hexagonal SSc$_2$Se [No. 187] | r2SCAN | E$_{form}$: -1.9 eV/atom
FeInO3 [Pnma], (011) surface | r2SCAN+U | surface energy γ: 1.4 J m⁻²